We ran binary-encounter-Bethe (BEB) theory on Hartree-Fock orbitals with an ωB97M-V threshold on gaseous MoCl3(NMe2) (name: trichloro(dimethylamido)molybdenum) (remark: not checked against measurements; Hartree-Fock's electronic state may differ from DFT's) and found that its 50 eV total electron ionisation (EI) cross-section is 19.0 Å², its 70 eV total electron ionisation (EI) cross-section is 20.2 Å², its 100 eV total electron ionisation (EI) cross-section is 19.8 Å², its 200 eV total electron ionisation (EI) cross-section is 15.7 Å², its 500 eV total electron ionisation (EI) cross-section is 9.21 Å² and its 1000 eV total electron ionisation (EI) cross-section is 5.58 Å².